Calculated properties

formula	space group	functional	result
ZrFe₄Ga	F4̄3m	r2SCAN	CIELAB lightness L* 80; redness (a*) 0.00; yellowness (b*) 5; metric chroma C*_ab 6
Ba₂Mg₁₆In	R3m	r2SCAN	shear modulus G 25.1 GPa; Young's modulus of elasticity 60.2 GPa; Poisson's coefficient ν 0.20; theoretical density 2.57 g/cm³; incompressibility K 33.2 GPa; universal anisotropy index A^U 0.07